Ge1 Ir1 Mn1 Ti1 (F-43m, no. 216)
functional: HISS
K0: 253 GPa

Ag1 S1 Sc1 Te1 (I212121, no. 24)
functional: r²SCAN
formation enthalpy: -1.03 eV atom⁻¹

Cl6 Cs2 Cu1 Ir1 (Fm-3m, no. 225)
functional: GGA-PBEsol
remark: doubtful: the gap is so narrow that the bands may be inverted
mh* (harmonic average over directions): 2.094 mₑ

Hf1 S6 Ta1 V1 (R-3, no. 148), R-3 order with 0% unlike pairs
functional: SevenNet-0 (machine-learned potential)
remark: doubtful: it includes the strain energy of another functional's geometry
formation enthalpy: -1.12 eV atom⁻¹

Au8 Ge1 (I4/mmm, no. 139)
functional: HSE
calculated band-gap energy: 0.00 eV

Co5 Pd2 W1 (Fmmm, no. 69)
functional: r²SCAN
calculated band-gap energy: 0.00 eV

hexagonal Pu2O3, +3.6% uniaxial strain along [11-20], other dimensions held
functional: GGA-PBEsol
average nearest-neighbour interatomic distance: 2.335 Å
shortest center-to-vertex distance in the O coordination polyhedron: 2.277 Å
maximum first-shell O–neighbour separation r_max: 2.633 Å

MnB2GeO6 (R-3), spins ferromagnetic
functional: HISS
remark: doubtful
me*: 0.71 mₑ

Pb3 S2 Te2 Zn1 (P3m1, no. 156)
functional: GGA-PBEsol
mh* (harmonic average over directions): 0.570 mₑ

Co4 Hf5 Mn1 (P4/mmm, no. 123)
functional: r²SCAN
ρ_calc: 12.44 g/cm3
average nearest-neighbour interatomic distance: 2.719 Å
a-axis lattice constant: 3.157 Å
unit cell dimension c: 15.85 Å
mean Mn-site bond distance (CN = 8): 2.710 Å

La2Au4Zn2AlGa (C222), +3.6% shear strain between [100] and [010]
functional: r²SCAN
remark: doubtful: the k-mesh, or the interpolation on it, may be too coarse
density of states within about 0.2 eV of the Fermi energy: 0.607 states/eV per atom

Ni4 Pt1 Ru1 (C2/m, no. 12)
functional: r²SCAN
remark: doubtful: it includes the strain energy of another functional's geometry
formation enthalpy: 0.08 eV atom⁻¹

Mn1 Ru1 V4 (P4/mmm, no. 123), +3% shear strain between [100] and [001]
functional: GGA-PBEsol
density of states within about 0.2 eV of the Fermi energy: 0.620 states/eV per atom
E(ε) − E(0): 3.359 meV atom⁻¹
σ_shear: 2.925 GPa

Gd1 P2 Y1 (R-3m, no. 166)
functional: PET-OMat-S (machine-learned potential)
cell volume per atom: 23.2 Å³/atom

BI3 (P63/m), at 2 GPa
functional: N12-SX
calculated band-gap energy: 3.38 eV

Mo1 Pd1 Te4 (P21/c, no. 14)
functional: GGA-PBEsol
K0: 97 GPa

Al2 O1 Sc6 (Fm-3m, no. 225)
functional: GGA-PBEsol
K0: 84 GPa

CoAu3 (Pm-3m)
functional: GGA-PBEsol
remark: not the ground state; doubtful
spin polarization near EF: -80.38 %

cubic K2TeBr6 (Fm-3m, no. 225), -1% uniaxial strain along [001]
functional: HSE
ρ_calc: 3.553 g/cm3
average nearest-neighbour interatomic distance: 2.948 Å
shortest center-to-vertex distance in the Br coordination polyhedron: 2.693 Å
maximum first-shell Br–neighbour separation r_max: 2.697 Å
average strain perpendicular to the loading direction: 0.320 %

Ge5S2SeTe2 (I4mm)
functional: LAK
cell volume per atom: 26.1 Å³/atom

Br5 Cr1 Li2 (Cm, no. 8)
functional: HSE
largest single-site spin moment (m_max): 3.025 Bohr magnetons

VHf2TaSi4 (Pmmm), at 12 GPa
functional: WC
density of states within about 0.2 eV of the Fermi energy: 0.459 states/eV per atom

hcp Al
functional: WC
aggregate compressional wave velocity VP: 6.208 km/s
transverse wave speed cT in a polycrystalline solid: 2.778 km/s
elastic Debye temperature θD: 366.3 K
measured: Al (Fm-3m): longitudinal speed of sound = 6.26 km/s (293 K, isotropic solid), transverse speed of sound = 3040 m/s, or 3.04 km/s (298 K, rolled); Al (fcc, Fm-3m): Debye temperature = 395 K

Fe1 P1 Ta4 (P4/mcc, no. 124)
functional: DFT-LDA
density of states within about 0.4 eV of the Fermi energy: 0.847 states/eV per atom